Ra2SrBi2 (space group Cmc21) was studied in r2SCAN+rVV10, where its electrons per atom (filled shells, Bi 6s) equals 1.8, its band centre from the valence band top (filled shells, Bi 6s) equals -9.37 eV, its electrons per atom (filled shells, Bi 6p) equals 4.9 and its band centre from the valence band top (filled shells, Bi 6p) equals -0.85 eV.